{"compound": "trigonal HfZr2Co3 intermetallic", "space_group": "P-3m1", "method": "HISS", "density of electronic states g(E) within roughly 0.4 eV on either side of the Fermi level [states/eV per atom]": 0.303, "near-EF spin polarization [%]": 51.59}
{"compound": "tetragonal YAsTe", "space_group": "P4/nmm", "system": "neutral tellurium vacancy (V_Te), simulation box of 48 atoms", "method": "HISS", "density of electronic states g(E) within roughly 0.4 eV on either side of the Fermi level [states/eV per atom]": 0.129}
{"compound": "CaCu2O3", "space_group": "Pmmn", "system": "Pb substituting for Cu, 1 in 16", "method": "WC", "remark": "doubtful: it includes the strain energy of another functional's geometry", "substitution energy [eV]": 0.11}
{"compound": "orthorhombic MgPt4Ni2Pd2 intermetallic", "space_group": "Imm2", "method": "DFT (r2SCAN)", "remark": "doubtful", "volume [Å^3/atom]": 14.3}